{"compound": "Y₂Pd₄Au₃", "space_group": "C2/m", "method": "r2SCAN", "permittivity at 633 nm (ε1)": 0.46, "permittivity at 633 nm (ε2)": 15}